Relaxed structures from a DFT study of these cases, among others:
- a bilayer of GaSe-type Ga2SSe (Se-Ga-Ga-S from the bottom) on HfS2 in AbC AccA stacking; sites lettered from the bottom, anions in capitals, strained to a common lattice
- a bilayer of GaSe-type Ga2SSe (Se-Ga-Ga-S from the bottom) on HfS2 in AbC BaaB stacking; sites lettered from the bottom, anions in capitals, strained to a common lattice
- a bilayer of GaSe-type Ga2SSe (Se-Ga-Ga-S from the bottom) on HfS2 midway between AbC AccA and AbC BaaB stacking; sites lettered from the bottom, anions in capitals, strained to a common lattice
- a bilayer of GaSe-type Ga2SSe (Se-Ga-Ga-S from the bottom) on HfS2 in AbC CbbC stacking; sites lettered from the bottom, anions in capitals, strained to a common lattice
- a bilayer of GaSe-type Ga2SSe (Se-Ga-Ga-S from the bottom) on HfS2 sliding from AbC AccA to AbC BaaB stacking; sites lettered from the bottom, anions in capitals, strained to a common lattice
- a bilayer of GaSe-type Ga2SSe (Se-Ga-Ga-S from the bottom) on HfS2 with its upper layer shifted 1/6 of the cell's long diagonal from AbC CbbC stacking; sites lettered from the bottom, anions in capitals, strained to a common lattice
- a bilayer of GaSe-type Ga2SSe (Se-Ga-Ga-S from the bottom) on HfS2 with its upper layer shifted 5/12 of the cell's long diagonal from AbC CbbC stacking; sites lettered from the bottom, anions in capitals, strained to a common lattice
- a bilayer of GaSe-type Ga2SSe (Se-Ga-Ga-S from the bottom) on HfS2 with its upper layer shifted 7/12 of the cell's long diagonal from AbC CbbC stacking; sites lettered from the bottom, anions in capitals, strained to a common lattice

They can include metastable forms, forms that only their symmetry keeps from distorting, and reference structures, such as a clean host or a free molecule. Many lattices were held, and may come from another functional.

A free-standing sheet (2 Ga, 1 Hf, 3 S and 1 Se atoms), relaxed in r2SCAN+rVV10:
7
Lattice="3.1575 -1.823 0 3.1575 1.823 0 0 0 25" pbc="T T F"
S 0 0 6.85
Hf 2.105 0 8.28
S 4.21 0 9.709
Se 4.21 0 13.448
Ga 2.105 0 14.659
Ga 2.105 0 17.093
S 4.21 0 18.138

A free-standing sheet (2 Ga, 1 Hf, 3 S and 1 Se atoms), relaxed in r2SCAN+rVV10 with the layers' lateral shift held:
7
Lattice="3.1575 -1.823 0 3.1575 1.823 0 0 0 25" pbc="T T F"
S 0.001 0 6.979
Hf 2.107 0 8.409
S 4.207 0 9.838
Se 5.275 0 13.332
Ga 3.167 0 14.543
Ga 3.147 0 16.977
S 5.251 0 18.021

A free-standing sheet (2 Ga, 1 Hf, 3 S and 1 Se atoms), relaxed in r2SCAN+rVV10:
7
Lattice="3.1575 -1.823 0 3.1575 1.823 0 0 0 25" pbc="T T F"
S 0 0 7.124
Hf 2.105 0 8.554
S 4.21 0 9.984
Se 0 0 13.159
Ga 4.21 0 14.369
Ga 4.21 0 16.803
S 0 0 17.848

A free-standing sheet (2 Ga, 1 Hf, 3 S and 1 Se atoms), relaxed in r2SCAN+rVV10 with the layers' lateral shift held:
7
Lattice="3.1575 -1.823 0 3.1575 1.823 0 0 0 25" pbc="T T F"
S 6.314 0 7.101
Hf 2.104 0 8.53
S 4.212 0 9.961
Se 0.519 0 13.194
Ga 4.73 0 14.404
Ga 4.743 0 16.838
S 0.533 0 17.882

A free-standing sheet (2 Ga, 1 Hf, 3 S and 1 Se atoms), relaxed in r2SCAN+rVV10 with the layers' lateral shift held:
7
Lattice="3.1575 -1.823 0 3.1575 1.823 0 0 0 25" pbc="T T F"
S 0 0 7.067
Hf 2.105 0 8.496
S 4.21 0 9.926
Se 1.05 0 13.225
Ga 5.259 0 14.435
Ga 5.266 0 16.869
S 1.056 0 17.914

A free-standing sheet (2 Ga, 1 Hf, 3 S and 1 Se atoms), relaxed in r2SCAN+rVV10 with the layers' lateral shift held:
7
Lattice="3.1575 -1.823 0 3.1575 1.823 0 0 0 25" pbc="T T F"
S 0 0 7.07
Hf 2.106 0 8.499
S 4.209 0 9.929
Se 1.581 0 13.218
Ga 5.789 0 14.427
Ga 5.787 0 16.862
S 1.577 0 17.906

A free-standing sheet (2 Ga, 1 Hf, 3 S and 1 Se atoms), relaxed in r2SCAN+rVV10:
7
Lattice="3.1575 -1.823 0 3.1575 1.823 0 0 0 25" pbc="T T F"
S 0 0 7.081
Hf 2.105 0 8.51
S 4.21 0 9.94
Se 2.105 0 13.192
Ga 0 0 14.402
Ga 0 0 16.836
S 2.105 0 17.881

A free-standing sheet (2 Ga, 1 Hf, 3 S and 1 Se atoms), relaxed in r2SCAN+rVV10 with the layers' lateral shift held:
7
Lattice="3.1575 -1.823 0 3.1575 1.823 0 0 0 25" pbc="T T F"
S 6.314 0 6.968
Hf 2.103 0 8.397
S 4.212 0 9.827
Se 3.147 0 13.341
Ga 1.045 0 14.551
Ga 1.062 0 16.985
S 3.166 0 18.03

A free-standing sheet (2 Ga, 1 Hf, 3 S and 1 Se atoms), relaxed in rev-vdW-DF2:
7
Lattice="3.1648 -1.8272 0 3.1648 1.8272 0 0 0 25" pbc="T T F"
S 0 0 6.865
Hf 2.11 0 8.301
S 4.22 0 9.738
Se 4.22 0 13.377
Ga 2.11 0 14.619
Ga 2.11 0 17.069
S 4.22 0 18.138

A free-standing sheet (2 Ga, 1 Hf, 3 S and 1 Se atoms), relaxed in rev-vdW-DF2 with the layers' lateral shift held:
7
Lattice="3.1648 -1.8272 0 3.1648 1.8272 0 0 0 25" pbc="T T F"
S 0 0 6.983
Hf 2.112 0 8.419
S 4.217 0 9.857
Se 5.288 0 13.269
Ga 3.175 0 14.51
Ga 3.153 0 16.961
S 5.263 0 18.03

A free-standing sheet (2 Ga, 1 Hf, 3 S and 1 Se atoms), relaxed in rev-vdW-DF2:
7
Lattice="3.1648 -1.8272 0 3.1648 1.8272 0 0 0 25" pbc="T T F"
S 0 0 7.125
Hf 2.11 0 8.561
S 4.22 0 10.001
Se 0 0 13.098
Ga 4.22 0 14.339
Ga 4.22 0 16.789
S 0 0 17.858

A free-standing sheet (2 Ga, 1 Hf, 3 S and 1 Se atoms), relaxed in rev-vdW-DF2 with the layers' lateral shift held:
7
Lattice="3.1648 -1.8272 0 3.1648 1.8272 0 0 0 25" pbc="T T F"
S 6.329 0 7.1
Hf 2.109 0 8.536
S 4.221 0 9.976
Se 0.52 0 13.134
Ga 4.74 0 14.375
Ga 4.755 0 16.825
S 0.535 0 17.894

A free-standing sheet (2 Ga, 1 Hf, 3 S and 1 Se atoms), relaxed in rev-vdW-DF2 with the layers' lateral shift held:
7
Lattice="3.1648 -1.8272 0 3.1648 1.8272 0 0 0 25" pbc="T T F"
S 0 0 7.067
Hf 2.11 0 8.503
S 4.22 0 9.942
Se 1.051 0 13.164
Ga 5.27 0 14.405
Ga 5.279 0 16.856
S 1.059 0 17.925

A free-standing sheet (2 Ga, 1 Hf, 3 S and 1 Se atoms), relaxed in rev-vdW-DF2 with the layers' lateral shift held:
7
Lattice="3.1648 -1.8272 0 3.1648 1.8272 0 0 0 25" pbc="T T F"
S 0 0 7.069
Hf 2.111 0 8.505
S 4.219 0 9.944
Se 1.585 0 13.157
Ga 5.802 0 14.398
Ga 5.801 0 16.849
S 1.581 0 17.918

A free-standing sheet (2 Ga, 1 Hf, 3 S and 1 Se atoms), relaxed in rev-vdW-DF2:
7
Lattice="3.1648 -1.8272 0 3.1648 1.8272 0 0 0 25" pbc="T T F"
S 0 0 7.08
Hf 2.11 0 8.516
S 4.22 0 9.955
Se 2.11 0 13.132
Ga 0 0 14.373
Ga 0 0 16.823
S 2.11 0 17.892

A free-standing sheet (2 Ga, 1 Hf, 3 S and 1 Se atoms), relaxed in rev-vdW-DF2 with the layers' lateral shift held:
7
Lattice="3.1648 -1.8272 0 3.1648 1.8272 0 0 0 25" pbc="T T F"
S 0 0 6.969
Hf 2.108 0 8.405
S 4.222 0 9.843
Se 3.155 0 13.279
Ga 1.049 0 14.521
Ga 1.063 0 16.972
S 3.173 0 18.04

A free-standing sheet (2 Ga, 1 Hf, 3 S and 1 Se atoms), relaxed in optB86b-vdW:
7
Lattice="3.159 -1.8239 0 3.159 1.8239 0 0 0 25" pbc="T T F"
S 0 0 6.865
Hf 2.106 0 8.304
S 4.212 0 9.744
Se 4.212 0 13.378
Ga 2.106 0 14.622
Ga 2.106 0 17.068
S 4.212 0 18.139

A free-standing sheet (2 Ga, 1 Hf, 3 S and 1 Se atoms), relaxed in optB86b-vdW with the layers' lateral shift held:
7
Lattice="3.159 -1.8239 0 3.159 1.8239 0 0 0 25" pbc="T T F"
S 0.001 0 6.979
Hf 2.108 0 8.418
S 4.209 0 9.859
Se 5.279 0 13.273
Ga 3.17 0 14.516
Ga 3.147 0 16.963
S 5.253 0 18.033

A free-standing sheet (2 Ga, 1 Hf, 3 S and 1 Se atoms), relaxed in optB86b-vdW:
7
Lattice="3.159 -1.8239 0 3.159 1.8239 0 0 0 25" pbc="T T F"
S 0 0 7.122
Hf 2.106 0 8.561
S 4.212 0 10.004
Se 0 0 13.102
Ga 4.212 0 14.345
Ga 4.212 0 16.791
S 0 0 17.861

A free-standing sheet (2 Ga, 1 Hf, 3 S and 1 Se atoms), relaxed in optB86b-vdW with the layers' lateral shift held:
7
Lattice="3.159 -1.8239 0 3.159 1.8239 0 0 0 25" pbc="T T F"
S 6.317 0 7.096
Hf 2.105 0 8.535
S 4.213 0 9.977
Se 0.519 0 13.138
Ga 4.732 0 14.381
Ga 4.746 0 16.828
S 0.534 0 17.898

A free-standing sheet (2 Ga, 1 Hf, 3 S and 1 Se atoms), relaxed in optB86b-vdW with the layers' lateral shift held:
7
Lattice="3.159 -1.8239 0 3.159 1.8239 0 0 0 25" pbc="T T F"
S 0 0 7.064
Hf 2.106 0 8.503
S 4.212 0 9.945
Se 1.049 0 13.168
Ga 5.261 0 14.411
Ga 5.269 0 16.857
S 1.057 0 17.928

A free-standing sheet (2 Ga, 1 Hf, 3 S and 1 Se atoms), relaxed in optB86b-vdW with the layers' lateral shift held:
7
Lattice="3.159 -1.8239 0 3.159 1.8239 0 0 0 25" pbc="T T F"
S 0 0 7.066
Hf 2.107 0 8.505
S 4.211 0 9.947
Se 1.582 0 13.161
Ga 5.792 0 14.403
Ga 5.79 0 16.85
S 1.578 0 17.921

A free-standing sheet (2 Ga, 1 Hf, 3 S and 1 Se atoms), relaxed in optB86b-vdW:
7
Lattice="3.159 -1.8239 0 3.159 1.8239 0 0 0 25" pbc="T T F"
S 0 0 7.075
Hf 2.106 0 8.514
S 4.212 0 9.956
Se 2.106 0 13.138
Ga 0 0 14.38
Ga 0 0 16.826
S 2.106 0 17.897

A free-standing sheet (2 Ga, 1 Hf, 3 S and 1 Se atoms), relaxed in optB86b-vdW with the layers' lateral shift held:
7
Lattice="3.159 -1.8239 0 3.159 1.8239 0 0 0 25" pbc="T T F"
S 0 0 6.967
Hf 2.104 0 8.406
S 4.215 0 9.847
Se 3.148 0 13.282
Ga 1.046 0 14.526
Ga 1.062 0 16.972
S 3.168 0 18.043

A free-standing sheet (2 Ga, 1 Hf, 3 S and 1 Se atoms), relaxed in LDA:
7
Lattice="3.1116 -1.7965 0 3.1116 1.7965 0 0 0 25" pbc="T T F"
S 0 0 6.962
Hf 2.074 0 8.391
S 4.149 0 9.822
Se 4.149 0 13.371
Ga 2.074 0 14.594
Ga 2.074 0 16.999
S 4.149 0 18.053

A free-standing sheet (2 Ga, 1 Hf, 3 S and 1 Se atoms), relaxed in LDA with the layers' lateral shift held:
7
Lattice="3.1116 -1.7965 0 3.1116 1.7965 0 0 0 25" pbc="T T F"
S 0 0 7.088
Hf 2.076 0 8.517
S 4.147 0 9.949
Se 5.196 0 13.257
Ga 3.119 0 14.48
Ga 3.103 0 16.886
S 5.177 0 17.939

A free-standing sheet (2 Ga, 1 Hf, 3 S and 1 Se atoms), relaxed in LDA:
7
Lattice="3.1116 -1.7965 0 3.1116 1.7965 0 0 0 25" pbc="T T F"
S 0 0 7.253
Hf 2.074 0 8.681
S 4.149 0 10.116
Se 0 0 13.071
Ga 4.149 0 14.294
Ga 4.149 0 16.7
S 0 0 17.753

A free-standing sheet (2 Ga, 1 Hf, 3 S and 1 Se atoms), relaxed in LDA with the layers' lateral shift held:
7
Lattice="3.1116 -1.7965 0 3.1116 1.7965 0 0 0 25" pbc="T T F"
S -0.001 0 7.222
Hf 2.074 0 8.651
S 4.15 0 10.085
Se 0.51 0 13.111
Ga 4.66 0 14.333
Ga 4.675 0 16.739
S 0.526 0 17.793

A free-standing sheet (2 Ga, 1 Hf, 3 S and 1 Se atoms), relaxed in LDA with the layers' lateral shift held:
7
Lattice="3.1116 -1.7965 0 3.1116 1.7965 0 0 0 25" pbc="T T F"
S 0 0 7.182
Hf 2.074 0 8.611
S 4.149 0 10.044
Se 1.033 0 13.146
Ga 5.181 0 14.369
Ga 5.191 0 16.775
S 1.042 0 17.828

A free-standing sheet (2 Ga, 1 Hf, 3 S and 1 Se atoms), relaxed in LDA with the layers' lateral shift held:
7
Lattice="3.1116 -1.7965 0 3.1116 1.7965 0 0 0 25" pbc="T T F"
S 0 0 7.18
Hf 2.075 0 8.608
S 4.148 0 10.041
Se 1.556 0 13.143
Ga 5.704 0 14.365
Ga 5.705 0 16.771
S 1.556 0 17.825

A free-standing sheet (2 Ga, 1 Hf, 3 S and 1 Se atoms), relaxed in LDA:
7
Lattice="3.1116 -1.7965 0 3.1116 1.7965 0 0 0 25" pbc="T T F"
S 0 0 7.187
Hf 2.074 0 8.615
S 4.149 0 10.049
Se 2.074 0 13.121
Ga 0 0 14.343
Ga 0 0 16.749
S 2.074 0 17.803

A free-standing sheet (2 Ga, 1 Hf, 3 S and 1 Se atoms), relaxed in LDA with the layers' lateral shift held:
7
Lattice="3.1116 -1.7965 0 3.1116 1.7965 0 0 0 25" pbc="T T F"
S 0 0 7.071
Hf 2.073 0 8.5
S 4.15 0 9.931
Se 3.105 0 13.27
Ga 1.033 0 14.493
Ga 1.042 0 16.899
S 3.117 0 17.952

A free-standing sheet (2 Ga, 1 Hf, 3 S and 1 Se atoms), relaxed in r2SCAN+rVV10 with the layers' lateral shift held:
7
Lattice="3.1575 -1.823 0 3.1575 1.823 0 0 0 25" pbc="T T F"
S 3.157 1.821 7.033
Hf 2.105 -0.001 8.462
S 4.21 0.003 9.892
Se 1.051 0.442 13.267
Ga 5.26 0.446 14.478
Ga 5.264 0.467 16.912
S 1.055 0.468 17.956
